{"formula": "monoclinic In₄GaPAs₄", "sg": "Cm, monoclinic", "case": "(010) slab, 8.4 Å film", "xc": "r²SCAN+rVV10", "ionization energy [eV]": 5.2}
{"formula": "Pd2AgSn4", "sg": "R-3m", "xc": "LDA", "density of states within about 0.4 eV of the Fermi level [states/eV per atom]": 0.386}
{"formula": "monoclinic IrCo₅ intermetallic", "sg": "Cm, monoclinic", "xc": "vdW-DF-cx", "net moment [μB/atom]": 1.3}
{"formula": "scheelite-type LaAsO₄", "case": "Sb substituting for As, 1 in 10", "xc": "r²SCAN+SOC", "remark": "doubtful: it includes the strain energy of another functional's geometry", "substitution energy [eV]": 0.6}
{"formula": "tetragonal CaBi intermetallic", "sg": "P4/mmm, tetragonal", "case": "(110) slab, 13.1 Å film", "xc": "HSE06", "work function [eV]": 3.7}
{"formula": "tetragonal LaScZn₂ intermetallic", "sg": "P4/mmm, tetragonal", "xc": "PET-OMAD-S (machine-learned potential)", "bulk modulus [GPa]": 61}
{"formula": "glaserite-type Rb₃NaRu₂O₈", "case": "neutral O vacancy defect (2-fold site), 42-atom cell", "xc": "PBEsol", "net spin moment of the cell [μB]": 12, "largest spin moment on one atom [μB]": 0.944}
{"formula": "orthorhombic ordered Hf₀.₅Ti₀.₅Te₂", "sg": "Imma, orthorhombic", "case": "Sc substituting for Hf, 1 in 4", "xc": "PBEsol", "density of states within about 0.4 eV of the Fermi level [states/eV per atom]": 0.401}
{"formula": "tetragonal Au₅Ag₄ intermetallic", "sg": "I4/mmm, tetragonal", "case": "(100) slab, 4.3 Å film", "xc": "PBEsol", "remark": "doubtful", "density of states within about 0.2 eV of the Fermi level [states/eV per atom]": 0.226}
{"formula": "Li2AgAsSeS3", "sg": "Cm", "xc": "HSE06", "hole mass (harmonic mean over directions) [m_e]": 1.276, "energy of mixing from Li2AgAsS4 and Li2AgAsSe4 in the I-42m structure [meV/atom]": 2.164}
{"formula": "orthorhombic PbS₂ (lead sulfide)", "sg": "Pnnm, orthorhombic", "case": "(001) slab, 10.9 Å film", "xc": "WC", "electron affinity [eV]": 3.9}
{"formula": "tetragonal Ca₂AuNi₃Ge₄ (calcium gold nickel germanide)", "sg": "P-4m2, tetragonal", "case": "neutral Au antisite on the Ni site (5-fold site), 30-atom cell", "xc": "r²SCAN", "mean outward shift of the defect site's first shell of neighbours [Å]": 0.175, "largest shift of a host atom [Å]": 0.343}